Within r²SCAN, KYPt₂As₂ (P6₃/mmc, #194) (no spin) is found to have a shear modulus of 27 GPa and a Young's modulus of 71 GPa.
Within r²SCAN, Ti₆AgAu (Pm3̄, #200) is found to have a shear modulus of 67 GPa and a Young's modulus of 172 GPa.
Within r²SCAN, HfTaB4 (P6/mmm) is found to have a shear modulus of 235 GPa and a Young's modulus of 553 GPa.
Within r2SCAN+rVV10, PbU₂O₄Cl₄ (P2₁/m, #11) is found to have a shear modulus of 26 GPa and a Young's modulus of 65 GPa.
Within r²SCAN, V₂AlB₆ (R3̄m, #166) (no spin) is found to have a shear modulus of 201 GPa and a Young's modulus of 479 GPa.
Within PBE, BC2N (R3m) is found to have a shear modulus of 436 GPa and a Young's modulus of 954 GPa. In the lab, BC2N (cubic (c-BC2N)) shows a shear modulus of 238 GPa (polycrystal, nanostructure, nanocrystalline, Brillouin scattering).
Within PBE, LuBi₂O₄Cl (P4/mmm, #123) is found to have a shear modulus of 34 GPa and a Young's modulus of 88 GPa.
PaC (Fm3̄m, #225) was studied in r²SCAN, where its shear modulus equals 85 GPa and its Young's modulus equals 220 GPa.
Within r²SCAN, SrCaZn₂Ga₂ (P3̄m1, #164) (no spin) is found to have a shear modulus of 38 GPa and a Young's modulus of 91 GPa.
MnAlO(PO4) (C2/m) was studied in r²SCAN, where its shear modulus equals 50 GPa and its Young's modulus equals 126 GPa.
Within r²SCAN, ScW₂Re₃B₄ (Pmmm, #47) is found to have a shear modulus of 158 GPa and a Young's modulus of 408 GPa.
Within r²SCAN, Ni3CuAs2Se2 (P-3m1) is found to have a shear modulus of 31 GPa and a Young's modulus of 85 GPa.